First-principles data

Within MACE-MPA-0 (machine-learned potential), Sc3PtNi2 in P4/mmm is found to have a Hill-averaged shear modulus G_H of 44.00 GPa, a Young's modulus E in the Hill approximation of 117.1 GPa, a C11 of 169.4 GPa, a C12 of 83.78 GPa, a C13 of 87.91 GPa and a C33 of 179.8 GPa.
CdZn2SeTe2 in P2 was studied in PBEsol+U (remark: doubtful: the gap is so narrow that the bands may be crossed or inverted), where its theoretical minimum direct band gap equals 0.296 eV.